DFT results

We ran revPBE+D3 on a 2D sheet of Sb2SnTe4 (isotropic in-plane strain of +0.75%) and found that its electron affinity is 4.05 eV. We ran SCAN on a 2D sheet of GeHf2O6Sn (remark: doubtful) and found that its electron affinity is 2.71 eV. We ran rSCAN on a 2D sheet of GeS2Sb2Te2 (remark: doubtful) and found that its electron affinity is 5.03 eV. We ran PBEsol on a 2D sheet of SeSn (isotropic in-plane strain of +2%) (remark: doubtful: the k-points may have missed a band edge, or a crossing of bands) and found that its electron affinity is 3.59 eV. We ran r2SCAN on a 2D sheet of Al2SSe (constrained to the Ga2SeS lattice) and found that its electron affinity is 3.84 eV. When a sheet of SnPtS4 is calculated with HSE06, the electron affinity is 4.57 eV. We ran r2SCAN on a 2D sheet of Cd3Cl18Pb2Si and found that its electron affinity is 6.22 eV. When a 2D sheet of AlAuSe2 (isotropic in-plane strain of +3%) is calculated with PBE (remark: doubtful), the electron affinity is 4.70 eV. When a sheet of W2S3Se (+1% uniaxial strain along a shortest lattice vector) is calculated with r2SCAN (remark: doubtful), the electron affinity is 3.73 eV. We ran PBE on a 2D sheet of Ga3S2Te (εyy = +3%, other strain components zero, y in-plane and ⊥ shortest lattice vector) and found that its electron affinity is 4.21 eV. When a 2D sheet of Sb2Se2Te is calculated with PBE (remark: doubtful), the electron affinity is 4.69 eV. When a 2D sheet of S3Sb2 (isotropic in-plane strain of +1.5%) is calculated with PBEsol, the electron affinity is 4.36 eV. We ran AM05 on a sheet of AsSbSTe2 (remark: doubtful: the k-points may have missed a band edge, or a crossing of bands) and found that its electron affinity is 4.77 eV. When a 2D sheet of CdCl4Zn (isotropic in-plane strain of +3%) is calculated with r2SCAN, the electron affinity is 3.91 eV. We ran HSE06@PBE on a 2D sheet of BrRe3Se2Te2 (isotropic in-plane strain of +0.5%) and found that its electron affinity is 4.74 eV. We ran r2SCAN on a 2D sheet of Cl2Cu (uniaxially strained in-plane by +3%, normal to a shortest lattice vector) (remark: doubtful) and found that its electron affinity is 6.28 eV.